Calculated properties

formula  system  method  remark  valence band offset relative to the wurtzite phase (anion-aligned) [eV]  shift of the conduction band minimum from its wurtzite-phase value, referenced to the anions [eV]
Hf-doped zinc-blende Al0.67Sc0.33N (18.8% of cation sites) with 6.25% compensating cation vacancies  stress-free, one quasi-random Al20Sc16Hf9N48 cell  HSE06 on r2SCAN+rVV10 geometries  not checked against measurements  -0.10  -0.51
zinc blende Al0.83Sc0.17N with Ga on 33.3% of the cation sites  stress-free, one quasi-random Al24Ga16Sc8N48 cell  HSE06 on r2SCAN+rVV10 geometries  not checked against measurements  -0.15  -0.37
B1-phase Ga0.75Sc0.25N with Lu occupying 12.5% of cation sites  stress-free, one quasi-random Ga30Sc12Lu6N48 cell  HSE06 on r2SCAN+rVV10 geometries  not checked against measurements  0.67  -0.12
Sc-doped GaN in the planar-constrained layered hexagonal phase (33.3% cation substitution, dopants sequentially filling neighboring (0001) planes)  stress-free, Ga32Sc16N48 cell  HSE06 on r2SCAN+rVV10 geometries  not checked against measurements  0.63  -0.20
B1-phase Ga0.75Sc0.25N with La occupying 4.17% of cation sites  stress-free, one quasi-random Ga34Sc12La2N48 cell  HSE06 on r2SCAN+rVV10 geometries  not checked against measurements  0.54  -0.07
B1-phase Ga0.75Sc0.25N with B occupying 12.5% of cation sites  stress-free, one quasi-random Ga30Sc12B6N48 cell  HSE06 on r2SCAN+rVV10 geometries  not checked against measurements  -0.17  -0.15
rock salt AlN with Zn on 4.17% of the cation sites and Ta on 2.08% of the cation sites  stress-free, one quasi-random Al45Zn2TaN48 cell  HSE06 on r2SCAN+rVV10 geometries  not checked against measurements  0.68  -0.27
layered hexagonal (held flat) GaN with Be on 4.17% of the cation sites and O on 4.17% of the anion sites  stress-free, one quasi-random Ga46Be2N46O2 cell  HSE06 on r2SCAN+rVV10 geometries  not checked against measurements  0.51  -0.06
magnesium and zirconium co-doped zinc blende GaN, 12.5 at.% Mg and 12.5 at.% Zr on the cation sublattice  stress-free, one quasi-random Ga36Mg6Zr6N48 cell  HSE06 on r2SCAN+rVV10 geometries  not checked against measurements  -0.21  -0.11
Mg/Si co-substituted AlN in the layered hexagonal phase, kept flat, with cation-site fractions of 4.17% and 4.17%, respectively  stress-free, one quasi-random Al44Mg2Si2N48 cell  HSE06 on r2SCAN+rVV10 geometries  not checked against measurements  1.02  0.20
Ca/Zr co-substituted AlN in the layered hexagonal phase, kept flat, with cation-site fractions of 16.7% and 16.7%, respectively  stress-free, one quasi-random Al32Ca8Zr8N48 cell  HSE06 on r2SCAN+rVV10 geometries  not checked against measurements  0.38  -0.55
calcium and vanadium co-doped zinc blende AlN, 16.7 at.% Ca and 8.33 at.% V on the cation sublattice  stress-free, one quasi-random Al36Ca8V4N48 cell  HSE06 on r2SCAN+rVV10 geometries  not checked against measurements  0.61  -0.48
vacancy-compensated Be-substituted B1-Al0.67Sc0.33N (dopant cation fraction 18.8%, 6.25% of N sites empty)  stress-free, one quasi-random Al23Sc16Be9N45 cell  HSE06 on r2SCAN+rVV10 geometries  not checked against measurements  0.41  -0.20
GaN, layered hexagonal, buckling suppressed by constraint, Yb dopant on 8.33% of cation sites  stress-free, one quasi-random Ga44Yb4N48 cell  HSE06 on r2SCAN+rVV10 geometries  not checked against measurements; 4f levels left out  0.62  -0.03
layered hexagonal phase of Al0.75Sc0.25N with zirconium on 18.8% of the cation sites and a compensating cation-vacancy concentration of 6.25% of those sites, constrained to stay flat  stress-free, one quasi-random Al24Sc12Zr9N48 cell  HSE06 on r2SCAN+rVV10 geometries  not checked against measurements  0.37  -0.18
ZB GaN containing 12.5% boron (cation basis)  stress-free, one quasi-random Ga42B6N48 cell  HSE06 on r2SCAN+rVV10 geometries  not checked against measurements  -0.01  -0.17
rock salt GaN with Yb on 33.3% of the cation sites  stress-free, one quasi-random Ga32Yb16N48 cell  HSE06 on r2SCAN+rVV10 geometries  not checked against measurements; 4f levels left out  0.50  0.12
cubic rocksalt (B1) AlN with zinc and hafnium substituting 4.17% and 4.17% of the cations, respectively  stress-free, one quasi-random Al44Zn2Hf2N48 cell  HSE06 on r2SCAN+rVV10 geometries  not checked against measurements  0.62  -0.15
zinc and niobium co-doped zinc blende GaN, 8.33 at.% Zn and 4.17 at.% Nb on the cation sublattice  stress-free, one quasi-random Ga42Zn4Nb2N48 cell  HSE06 on r2SCAN+rVV10 geometries  not checked against measurements  0.54  -0.26
ZB Al0.75Sc0.25N containing 8.33% indium (cation basis)  stress-free, one quasi-random Al32Sc12In4N48 cell  HSE06 on r2SCAN+rVV10 geometries  not checked against measurements  -0.16  -0.50
ZnO, layered hexagonal, buckling suppressed by constraint, Mg dopant on 25% of cation sites  stress-free, one quasi-random Zn36Mg12O48 cell  HSE06 on r2SCAN+rVV10 geometries  not checked against measurements  0.20  0.10
vacancy-compensated Zn-substituted B1-Al0.75Sc0.25N (dopant cation fraction 12.5%, 4.17% of N sites empty)  stress-free, one quasi-random Al30Sc12Zn6N46 cell  HSE06 on r2SCAN+rVV10 geometries  not checked against measurements  0.70  0.48
Al0.67Sc0.33N in the sodium chloride structure with Mg occupying 4.17% of the cation positions and O occupying 4.17% of the anion positions  stress-free, one quasi-random Al30Sc16Mg2N46O2 cell  HSE06 on r2SCAN+rVV10 geometries  not checked against measurements  0.95  -0.86
Hf-doped zinc-blende AlN (6.25% of cation sites) with 2.08% compensating cation vacancies  stress-free, one quasi-random Al44Hf3N48 cell  HSE06 on r2SCAN+rVV10 geometries  not checked against measurements  -0.19  -1.20
GaN, layered hexagonal, buckling suppressed by constraint, Sc dopant on 20.8% of cation sites  stress-free, one quasi-random Ga38Sc10N48 cell  HSE06 on r2SCAN+rVV10 geometries  not checked against measurements  0.80  -0.08
B1-phase Al0.83Sc0.17N with Lu occupying 16.7% of cation sites  stress-free, one quasi-random Al32Sc8Lu8N48 cell  HSE06 on r2SCAN+rVV10 geometries  not checked against measurements  1.21  -1.06
layered hexagonal (held flat) ZnO with Mg on 50% of the cation sites, with the dopants confined to every second basal plane  stress-free, Zn24Mg24O48 cell  HSE06 on r2SCAN+rVV10 geometries  not checked against measurements  0.63  0.08
B1-phase GaN with Dy occupying 33.3% of cation sites  stress-free, one quasi-random Ga32Dy16N48 cell  HSE06 on r2SCAN+rVV10 geometries  not checked against measurements; 4f levels left out  0.58  -0.13
rock salt Al0.75Sc0.25N with Hf on 12.5% of the cation sites and compensating vacancies on 4.17% of the cation sites  stress-free, one quasi-random Al28Sc12Hf6N48 cell  HSE06 on r2SCAN+rVV10 geometries  not checked against measurements  0.41  -1.64
ZB ZnO containing 16.7% cadmium (cation basis)  stress-free, one quasi-random Zn40Cd8O48 cell  HSE06 on r2SCAN+rVV10 geometries  not checked against measurements  0.00  -0.12
zincblende GaN with 2.08% of the cations replaced by Mg and 2.08% of the anions by O  stress-free, one quasi-random Ga47MgN47O cell  HSE06 on r2SCAN+rVV10 geometries  not checked against measurements  0.03  -0.19
O-substituted zinc blende Ga0.75Sc0.25N, 12.5% on anion sites, with 4.17% of cation sites vacant to compensate  stress-free, one quasi-random Ga34Sc12N42O6 cell  HSE06 on r2SCAN+rVV10 geometries  not checked against measurements  0.54  -0.12